r2SCAN gives La2Cu2Zn in C2/c a DOS at the Fermi level of 0.83 per eV per atom.

r2SCAN gives Sc3MgNi4 in R-3m a DOS at the Fermi level of 0.63 per eV per atom.